{"compound": "Nb2TiMoC4(100) surface", "space_group": "#119", "system": "11.0 Å thin film", "method": "SOGGA", "vacuum work function [eV]": 3.81}